DFT results

## gaseous TiCl2(OtBu)⁺, singlet, cation of: (tert-butoxo)dichlorotitanium
ωB97X-D3(BJ) results
Ti-Cl distance (center to ligand): 2.132 Å
Ti-O distance: 1.664 Å
Cl-Ti-Cl angle: 115 degrees
Cl-Ti-O angle: 111 degrees

## exchange reaction TiCl4(g) + BH3(g) → TiHCl3(g) + BH2Cl(g)
ωB97X-D3(BJ) results
Ti-Cl distance (reacting bond in the first reactant): 2.16 Å
Ti-Cl Mayer bond order (reacting bond in the first reactant): 1.20
Hirshfeld charge on the Ti in the first reactant: 0.42 e
B-H distance (reacting bond in the second reactant): 1.20 Å
B-H Mayer bond order (reacting bond in the second reactant): 0.98
Hirshfeld charge on the B in the second reactant: 0.18 e

## gaseous TiCl2(NMe2)2⁻, doublet, anion of: dichlorobis(dimethylamido)titanium
ωB97X-D3(BJ) results
Ti-Cl distance (center to ligand): 2.355 Å
Ti-N distance (center to ligand): 1.937 Å
Cl-Ti-Cl angle: 113 degrees
smallest Cl-Ti-N angle: 108 degrees
largest Cl-Ti-N angle: 111 degrees
N-Ti-N angle: 106 degrees

## the transition state of the gas-phase silylation TiCl4 + SiHCl3 → Ti(SiCl3)Cl3 + HCl, singlet path
ωB97X-D3(BJ) results
Ti-Cl distance (breaking bond): 2.47 Å
Ti-Cl Mayer bond order (breaking bond): 0.63
H-Si distance (breaking bond): 1.94 Å
H-Si Mayer bond order (breaking bond): 0.17
Ti-Si distance (forming bond): 2.73 Å
Ti-Si Mayer bond order (forming bond): 0.69